1. amorphous InGaZnO4 (cooled at 3 K/ps), O atom (bonded to 2 In, 1 Ga and 1 Zn; 3.11 Å from the defect) at interstitial H (charge -1; as H on metal; nearest metals Zn at 1.8 Å, In at 1.9 Å, Zn at 2.5 Å, In at 3.4 Å and Zn at 3.5 Å): r2SCAN meta-GGA (remark: not checked against measurements; a learned potential made the glass; usually not the lowest form at this charge; includes a lasting rearrangement of the glass; without the cell's charged background, about 0.2 eV higher per unit of positive charge; with the core hole its sign may differ) initial-state O 1s binding-energy shift (relative to its element's mean in the defect-free film) 0.94 eV, initial-state O 1s binding-energy shift (relative to the same atom without the defect) 0.31 eV